Computed values

| compound | space group | system | functional | result |
|---|---|---|---|---|
| spinel zinc iron oxide | Fd-3m | temperature: 300 | Boltzmann equation in r2SCAN | mean relative spectral width of the phonon modes at 300 K from Boltzmann transport theory at the r²SCAN level 2.92 %; off-diagonal share of the lattice thermal conductivity at 300 K from r2SCAN Boltzmann transport 3.73 % |
| Ge2Te3 | P-31m | - | Boltzmann equation in r2SCAN+rVV10 | mean relative spectral width of the phonon modes at 300 K from Boltzmann transport theory at the r²SCAN level 2.64 % |
| Sc2GeTe4 | C2/m | - | Boltzmann equation in r2SCAN | mean relative spectral width of the phonon modes at 300 K from Boltzmann transport theory at the r²SCAN level 8.69 % |
| K2GeTe4 | P21/c | - | Boltzmann equation in r2SCAN | mean relative spectral width of the phonon modes at 300 K from Boltzmann transport theory at the r²SCAN level 8.06 % |